Task: estimate the DLPNO-CCSD(T)/CBS//B3LYP-D4 plus ωB97M-V/SMD solvation result for the solution-phase oxidation by HO2⁻ of the Si–Si linkage in SiF3–SiH3 (a cluster mimicking silicon, with water as solvent) (1 M etchant, +3 explicit H2O, multi-step oxidation) (remark: this method missed its lab check; in ωB97M-V/SMD it lies below a neighboring minimum, so is no barrier from that side).
Answer: Gibbs energy of the third transition state relative to the separated reactants (Si-O breaks, 25 °C) -28.1 kJ/mol

Q: What does transition-state theory on rev-vdW-DF2//r²SCAN+rVV10 give for the reaction O-SiH(NMe2)2* + NH3 → O-Si(NH2)(NMe2)2* + H2 (co-reactant's ligand exchange; following O-H* + SiH(NMe2)3 → O-SiH(NMe2)2* + HNMe2; the grafted Si is bonded to one O of the surface) on α-cristobalite SiO2(101) with 4.9 single silanols per nm² (1.63 nm² cell) (remark: r2SCAN+rVV10 missed its lab check on barriers; a higher saddle may lie on the way)?
A: The log10 of the rate of crossing the barrier in s⁻¹ (from the gas at 1 Torr, per free site, 100 °C) is -11.2, the log10 of the rate of crossing the barrier in s⁻¹ (from the gas at 1 Torr, per free site, 200 °C) is -8.6, the log10 of the rate of crossing the barrier in s⁻¹ (from the gas at 1 Torr, per free site, 300 °C) is -6.8, the log10 of the rate of crossing the barrier in s⁻¹ (from the gas at 1 Torr, per free site, 400 °C) is -5.6, the log10 of the rate constant of crossing the barrier in s⁻¹ (from the adsorbed state, 100 °C) is -8.8 and the log10 of the rate constant of crossing the barrier in s⁻¹ (from the adsorbed state, 200 °C) is -4.6.

Task: estimate the HSE06 hybrid DFT result for Ca on Hf's site next to a vacancy of O in monoclinic HfO2 [P21/c] (on the O site with 3 Hf neighbours at a mean 2.08 Å, net spin 0 μB at charge +2 and 1 μB at charge +1, in a metastable form at charge +2) (remark: may be a broken-symmetry spin state; one charge is never the lowest (negative U); from an extrapolated curve; such values missed their lab check).
Answer: relaxation energy (charge +2, from the geometry of charge +1) 1.04 eV and Huang Rhys factor (charge +2, from the geometry of charge +1) 34

Q: What does r²SCAN+rVV10 give for Sn4/Rh(111) (prior to any reaction with the substrate) (remark: this method missed its lab check; the program warned about an electronic state; the slab's magnetism may be an artefact)?
A: The energy of the heaped or upright form less the flat-lying form is 1.95 eV.

Q: What does DD-RSH-CAM give for platinum in an interstitial position (Pt_i) in zirconium orthosilicate [I41/amd, tetragonal] (remark: a lower state may be missing; spin-orbit coupling matters here, and is left out; less sure for a partly filled d or f shell; this method missed its lab check)?
A: The transition level above valence band (0/-2) is 6.08 eV and the transition level below conduction band (0/-2) is 1.92 eV.

Q: What does binary-encounter-Bethe (BEB) theory on G0W0 levels//ωB97X-D3(BJ) give for gaseous GaMe(NHtBu) (name: (tert-butylamido)(methyl)gallium) (remark: this method missed its lab check)?
A: The peak total electron-impact ionization cross section is 21.2 Å².

Q: What does G0W0@ωB97X-D3(BJ)//ωB97X-D3(BJ) give for gaseous CrCp(OH) (name: (cyclopentadienyl)(hydroxo)chromium) (remark: not checked against measurements)?
A: The binding energy of occupied level 13 (counted from the highest, with levels of like energy grouped) is 17.7 eV, the binding energy of occupied level 14 (counted from the highest, with levels of like energy grouped) is 18.2 eV, the binding energy of occupied level 15 (counted from the highest, with levels of like energy grouped) is 22.7 eV, the binding energy of occupied level 16 (counted from the highest, with levels of like energy grouped) is 27.2 eV and the binding energy of occupied level 17 (counted from the highest, with levels of like energy grouped) is 29.0 eV.

Task: estimate the r2SCAN meta-GGA result for NbSi2 [P6222] (C40 structure, in tension along [0001], other stresses relaxed) (remark: past the first instability in r2SCAN).
Answer: distance between the Si-Si neighbours that the load stretches most (at 17.5% tensile strain) 2.895 Å, distance between the Si-Si neighbours that the load stretches most (at 20% tensile strain) 2.945 Å and distance between the Si-Si neighbours that the load stretches most (at 22.5% tensile strain) 2.994 Å